First-principles data

defect chalcopyrite HgIn₂Te₄ in I4̄ by a learned potential, harmonic, on a structure that the potential relaxed and DFT didn't -> lowest optical phonon at Γ (negative if imaginary) by a learned potential 40 cm⁻¹, highest phonon at Γ without the LO shift by a learned potential 183 cm⁻¹, lowest phonon among the waves that double the cell (negative if imaginary) by a learned potential 22 cm⁻¹, most imaginary phonon (negative, or 0 if there is none) by a learned potential 0 cm⁻¹, top of the phonon spectrum by a learned potential 189 cm⁻¹, mean phonon frequency by a learned potential 103 cm⁻¹
rhombohedral Y₅N in R3̄m by a learned potential, harmonic, on a structure that the potential relaxed and DFT didn't -> lowest optical phonon at Γ (negative if imaginary) by a learned potential 38 cm⁻¹, highest phonon at Γ without the LO shift by a learned potential 377 cm⁻¹, lowest phonon among the waves that double the cell (negative if imaginary) by a learned potential 22 cm⁻¹, most imaginary phonon (negative, or 0 if there is none) by a learned potential 0 cm⁻¹, top of the phonon spectrum by a learned potential 403 cm⁻¹, mean phonon frequency by a learned potential 167 cm⁻¹
triclinic Fe₂P₂O₇ in P1̄ by a learned potential, harmonic, on a structure that the potential relaxed and DFT didn't -> lowest optical phonon at Γ (negative if imaginary) by a learned potential 76 cm⁻¹, highest phonon at Γ without the LO shift by a learned potential 1153 cm⁻¹, lowest phonon among the waves that double the cell (negative if imaginary) by a learned potential -30 cm⁻¹, most imaginary phonon (negative, or 0 if there is none) by a learned potential -30 cm⁻¹, top of the phonon spectrum by a learned potential 1232 cm⁻¹
rhombohedral Ba₃Pt₇B₂ in R3̄m by a learned potential, harmonic, on a structure that the potential relaxed and DFT didn't -> lowest optical phonon at Γ (negative if imaginary) by a learned potential 65 cm⁻¹, highest phonon at Γ without the LO shift by a learned potential 510 cm⁻¹, lowest phonon among the waves that double the cell (negative if imaginary) by a learned potential 33 cm⁻¹, most imaginary phonon (negative, or 0 if there is none) by a learned potential 0 cm⁻¹, top of the phonon spectrum by a learned potential 510 cm⁻¹, mean phonon frequency by a learned potential 168 cm⁻¹